Computed values

Ti4AlC3 (space group P63/mmc), dilute Pd solute by r2SCAN → palladium heat of solution 0.08 eV, solution energy of Pd referenced to its chemical potential at saturation 1.54 eV, Pd solute misfit volume ΔV -0.8 Å3
Ti2GeSi3 (space group C2221), dilute Pd solute by r2SCAN → palladium heat of solution 0.09 eV, solution energy of Pd referenced to its chemical potential at saturation 1.10 eV, Pd solute misfit volume ΔV -0.2 Å3